Within HSE06, O substituting for N (next to 3 Ga and 3 Sc) in Sc3InGa2N6 (Pm) (1 in 12) is found to have a calculated widest gap near the Fermi level of 1.803 eV and a calculated gap between filled and empty levels of 0.000 eV.
Within HSE06, substitutional Ru on the Ta site (site 1 of 2) in TaBiO4 (P-1) (1 in 4) (remark: doubtful: differences from other cells or methods may come from unequal k-meshes, smearings or other settings) is found to have a largest spin moment on one atom of 1.686 μB.
Ti3Ta4HfSi4 (Amm2) was studied in r2SCAN, where its mean distance from Hf to its 15 nearest neighbours equals 3.031 Å.
A slab model of the (001) surface of BiSnPt2 (about 15 Å thick ({10-10} on the underlying hexagonal axes), with P for the outermost Bi) was studied in PBEsol, where its work function equals 5.4 eV.